Simulation summary

With PBEsol, we obtain for BaSrRu2O6 in Fm-3m (-1.5% biaxial strain in the (111) plane, other dimensions held) a density of states within about 0.2 eV of the Fermi level of 0.585 states/eV per atom, a spin polarisation near the Fermi level of 5.96 %, a largest spin moment on one atom of 0.686 μB, an energy relative to the unstrained cell of 8.175 meV/atom and a mean in-plane stress, positive in tension of -6.648 GPa.
Calculations on AlPd₃Zr₂Cl₂ in I4̄m2 (at 1.5 gigapascals) with PBE+D3(BJ) yield a density of states within about 0.2 eV of the Fermi level of 0.535 states/eV per atom.
Calculations on AgLi₃La₂ in R3̄m with PBEsol yield a density of states within about 0.2 eV of the Fermi level of 1.146 states/eV per atom.
Calculations on silver gallium oxide in P4/mmm with LDA (remark: doubtful) yield a density of states within about 0.2 eV of the Fermi level of 0.235 states/eV per atom.
Calculations on Ir₃Ru₄Re in P3m1 with PBE yield a density of states within about 0.2 eV of the Fermi level of 0.744 states/eV per atom.
With PBE, we obtain for Zr₂WHfSi₄ in Pm (in the HfWTi₂Si₄ lattice) a density of states within about 0.2 eV of the Fermi level of 0.474 states/eV per atom.
Calculations on PbSi₂CGe₂ in P3m1 with r2SCAN yield a density of states within about 0.2 eV of the Fermi level of 0.045 states/eV per atom.
Calculations on Hf₂InKSe₆ in Amm2 (at 6 gigapascals) with PBEsol (remark: doubtful) yield a density of states within about 0.2 eV of the Fermi level of 0.173 states/eV per atom.
With PBEsol, we obtain for BaTi2Sb2S in P4/mmm a density of states within about 0.2 eV of the Fermi level of 0.909 states/eV per atom, a spin polarisation near the Fermi level of 25.21 % and a largest spin moment on one atom of 0.612 μB.
Calculations on 1T-tantalum diselenide in P3̄m1 (at 2 gigapascals) with PBE+D3(BJ) yield a density of states within about 0.2 eV of the Fermi level of 0.463 states/eV per atom and a mean Fermi velocity of 6.009 10⁵ m/s.
Calculations on iridium with PBEsol yield a density of states within about 0.2 eV of the Fermi level of 0.892 states/eV per atom, a mean Fermi velocity of 8.093 10⁵ m/s, a shear modulus (Hill average) of 242.2 GPa, a Young's modulus (Hill average) of 601.4 GPa, an elastic constant C11 of 646.1 GPa and an elastic constant C12 of 258.6 GPa. Measurements on it find a shear modulus of 210 GPa (fcc, 293 K), a Young's modulus of 517 GPa, a C11 of 600 GPa (single crystal, 294 K) and a C12 of 242 GPa (single crystal, 300 K).
Calculations on GeSi₄C₄Sn in P3m1 with LDA (remark: doubtful) yield a density of states within about 0.2 eV of the Fermi level of 0.196 states/eV per atom.
With LDA, we obtain for CoAlTeSe in P3m1 a density of states within about 0.2 eV of the Fermi level of 0.631 states/eV per atom and a mean Fermi velocity of 4.528 10⁵ m/s.
With PBE, we obtain for CdSc₆B₂Sb in P4/mmm (+1.2% [001] uniaxial strain) a density of states within about 0.2 eV of the Fermi level of 0.703 states/eV per atom.
With AM05, we obtain for Cr₃TiN₂ in Imm2 (in the TiMo₃N₂ lattice) (remark: doubtful) a density of states within about 0.2 eV of the Fermi level of 1.064 states/eV per atom.
With PBE, we obtain for InMg in P4/mmm a density of states within about 0.2 eV of the Fermi level of 0.414 states/eV per atom and a mean Fermi velocity of 12.65 10⁵ m/s.